| crystal | space group | theory | remark | heat of formation [eV per atom] |
|---|---|---|---|---|
| K2PbCd2Te4 | C2/m | DFT (r2SCAN) | - | -0.81 |
| La2NiZn3 | Pmm2 | MACE-MPA-0 (machine-learned potential) | - | -0.36 |
| SrTaH7 | P21/m | hybrid DFT (HSE06) | - | -0.20 |
| BaLaPt4 | F-43m | hybrid DFT (HSE06) | doubtful: it includes the strain energy of another functional's geometry | -1.03 |
| Hf5IrIn4 | P4/mmm | DFT (r2SCAN) | - | -0.40 |
| CaIn₃ | Pm3̄m | DFT (LDA) | - | -0.40 |
| In2TeO6 | Cmce | DFT (LDA) | doubtful: it includes the strain energy of another functional's geometry | -1.53 |
| CrSb3Se6S2 | C2/m | r2SCAN+rVV10 | - | -0.37 |